First-principles data

formula	space group	functional	remark	ΔE_mix vs. R3m KNbO3 and R3m CsNbO3 [meV/atom]
Cs2KNb3O9	P3m1	LAK	doubtful: it includes the strain energy of another functional's geometry	24.28